First-principles data

LaSeCl (space group Pnma) by HSE06 hybrid DFT → theoretical E_gap 3.39 eV
Sr2YSbO6 (space group Fm-3m) by r2SCAN meta-GGA → high-frequency relative permittivity 3.67